Q: What does r²SCAN+rVV10 give for polar orthorhombic (Pca21) ZrO2 with Si on 3.12% of the cation sites and Sn on 3.12% of the cation sites (stress-free, one Zr30SiSnO64 SQS, monodomain, 1 = long axis, 3 = polarization direction with fluorite as the nonpolar reference) (remark: not checked against measurements)?
A: The C44 is 78 GPa, the C55 is 65 GPa and the C66 is 106 GPa.

Task: estimate the r²SCAN result for an In atom (with a share of the trapped electrons; neighbours O at 2.17, 2.21, 2.26, 2.32 and 2.36 Å; nearest metal In at 2.87 Å; 2.81 Å from the defect) at interstitial H (charge -1; as a hydroxyl; nearest metals Ga at 2.4 Å, In at 2.5 Å, In at 2.7 Å, In at 2.7 Å and In at 2.8 Å) in amorphous InGaO_x (In/Ga = 2/1) (remark: such values missed their lab check, which had only other elements; a learned potential made the glass; metals trap two of the electrons, and in HSE06 such forms are almost never as stable as charge +1).
Answer: nuclear quadrupole interaction constant C_Q(¹¹⁵In) -187 MHz and quadrupolar asymmetry parameter η_Q 0.78

Q: What does r²SCAN+rVV10 give for a C atom (bonded to H and 2 C, and to Co of the surface; one of 2 alike) of intact adsorbed RuCp2 on clean Co(0001) (adsorbate coverage of 1.19 per nm²) (remark: partly dissociated, with a bond stretched by over 18%; at best metastable, as a reacted form is lower)?
A: The C-H bond distance is 1.08 Å, the length of the shortest carbon–carbon bond is 1.42 Å, the C-C bond length (max) is 1.49 Å, the C–Co bond length to the surface is 2.09 Å and the Δz above the uppermost heavy atom of the adsorbate-free surface is 2.2 Å.

Q: What does RPBE-D3//r²SCAN+rVV10 give for XeF2 adsorbed on hydroxylated β-Ga2O3(010) with 5.8 terminal OH and 5.8 bridging OH per nm² (molecular adsorption, coverage 0.73 nm⁻²) (remark: not checked against measurements; at best metastable, as a reacted form is lower in r2SCAN+rVV10)?
A: The adsorbate binding energy E_b (more negative = stronger binding) is -0.53 eV.

Q: What does r²SCAN ΔSCF on r²SCAN+rVV10 geometries give for a C atom (bonded to H, O and 2 C) of intact adsorbed iPrOH on fluorinated (001) surface of monoclinic HfO2 with a bridging F coverage of 7.6 nm⁻² (adsorbate coverage of 0.95 per nm²) (remark: not checked against measurements; one of several forms of this termination; the surface is metastable, as it has a lower form)?
A: The C 1s ΔBE relative to C bonded to H, O and 2 C in gaseous isopropyl alcohol is 0.13 eV, the initial-state part of the C 1s shift (relative to C bonded to H, O and 2 C in gaseous iPrOH) is 1.28 eV and the final-state (screening) part of the C 1s shift (relative to C bonded to H, O and 2 C in gaseous iPrOH) is -1.15 eV.

Task: estimate the PBEsol on rescaled r²SCAN geometries result for a free-standing 1.13 nm thick (112) film of NbAs (space group I41md) (10 atomic layers, unlike faces with the top one Nb-terminated, with 3.2 Cl atoms/nm² adsorbed in an ordered layer on the top face) (remark: this method missed its lab check on elements' work functions).
Answer: (Φ_top + Φ_bottom)/2 4.55 eV

Q: What does PBEsol give for the H_i-V_Nb associate in NbSi2 (space group P6_222) (remark: not checked against measurements)?
A: The relative formation energy of H (most stable site = 0) under extreme Nb-rich conditions, at which a native defect forms at no energy cost is 4.24 eV, the relative formation energy of H (most stable site = 0) under extreme Si-rich conditions, at which a native defect forms at no energy cost is 0.00 eV and the ΔE_f relative to the most stable H site (midpoint chemical potentials) is 2.06 eV.

Task: estimate the ωB97M-V//ωB97X-D3(BJ) result for the gas-phase dissociative electron attachment e⁻ + WHEt5 → WHEt4 + C2H5⁻ (remark: not checked against measurements).
Answer: minimum energy thermochemically required for the reaction at 0 K 1.74 eV